Calculated properties

At the PBE0-D3(BJ) on r2SCAN+rVV10 geometries level, the reaction Si-N + H2O → Si-OH + H-N of one molecule with one Si-N bond in non-crystalline SiCN hydrogenated to 39 at.% H (cell formula Si36N22C28H54) (reaction at the bond whose TS lies lowest of those examined) (remark: barely checked against measurements; the glass is a bond-switching model; probably about 0.2 eV too low, to judge by coupled cluster on molecules) shows an energy barrier relative to the most stable pre-reaction complex at the bond of 0.82 eV.
According to LAK on r2SCAN geometries, an O atom (bonded to 1 In and 2 Ga at 1.85 to 2.08 Å) in amorphous multicomponent oxide with In, Ga and Zn cations in a mole ratio of 4:2:3 (melt-quench model no. 4, without defects) (remark: such values missed their lab check; a learned potential made the glass) has a nuclear quadrupole coupling constant C_Q of ¹⁷O of 6.18 MHz.